With r2SCAN+rVV10//rev-vdW-DF2, we obtain for the CH3C(ads) layer on TiSi2(131) (C54 phase, Si/Ti-term., a < b < c) (cell cross-section 1.11 nm^2) (remark: not checked against measurements) an average formation energy per adsorbate with respect to CH4 and H2 gases, 8.1 adsorbates/nm² of 1.81 eV, an average formation energy per adsorbate with respect to CH4 and H2 gases, 9.0 adsorbates/nm² of 2.01 eV and an average formation energy per adsorbate with respect to CH4 and H2 gases, 10.0 adsorbates/nm² of 2.17 eV.

With optB88-vdW//rev-vdW-DF2, we obtain for an adlayer of NH2 on the Si-terminated (011) surface of MnP-type RhSi (lattice parameters b < a < c) (cell cross-section 1.58 nm^2) (remark: not checked against measurements; the surface itself rearranges; at best metastable in rev-vdW-DF2; may be far too high, as forms that rebuild the surface were set aside) an average formation energy per adsorbate with respect to NH3 and H2 gases, 15.2 adsorbates/nm² of -0.02 eV.

Calculations on an atomic Pt overlayer on Si-terminated PtSi(011), with axes b < a < c (cell cross-section 1.58 nm^2) with optB88-vdW//rev-vdW-DF2 (remark: not checked against measurements; the surface itself rearranges; at best metastable in rev-vdW-DF2; lies above a mixture of thinner and denser layers in rev-vdW-DF2) yield a mean formation energy per adsorbate at 5.1 per nm², against Pt(s) of 0.14 eV.

With r2SCAN+rVV10//rev-vdW-DF2, we obtain for Cp-covered Mo(110) (cell cross-section 1.75 nm^2) (remark: not checked against measurements) an average formation energy per adsorbate with respect to CH4 and H2 gases, 4.0 adsorbates/nm² of 4.68 eV.

With RPBE//rev-vdW-DF2, we obtain for NH on Ni(111) (cell cross-section 0.85 nm^2) (remark: not checked against measurements; a forced packing, past saturation) an average formation energy per adsorbate with respect to NH3 and H2 gases, 16.5 adsorbates/nm² of 1.75 eV.

With rev-vdW-DF2, we obtain for an adlayer of CHC on Al-terminated Al3Ti(110) (1.4 nm² cell) (remark: not checked against measurements; the surface itself rearranges; at best metastable in rev-vdW-DF2; may be far too high, as forms that rebuild the surface were set aside) an average formation energy per adsorbate with respect to CH4 and H2 gases, 12.9 adsorbates/nm² of 3.53 eV.

Calculations on NH2 adlayer on the Al/Rh-terminated RhAl(110) surface (cell cross-section 1.01 nm^2) with RPBE//rev-vdW-DF2 (remark: not checked against measurements; the surface itself rearranges) yield an average formation energy per adsorbate with respect to NH3 and H2 gases, 11.9 adsorbates/nm² of 0.58 eV and an average formation energy per adsorbate with respect to NH3 and H2 gases, 13.8 adsorbates/nm² of 0.68 eV.

Calculations on atomic F adlayer on Rh(111) (cell cross-section 1.01 nm^2) with optB88-vdW//rev-vdW-DF2 yield a mean reaction energy per adsorbate for forming the adlayer from F2(g), at 13.9 nm⁻² of -2.22 eV and a mean reaction energy per adsorbate for forming the adlayer from F2(g), at 15.9 nm⁻² of -2.08 eV.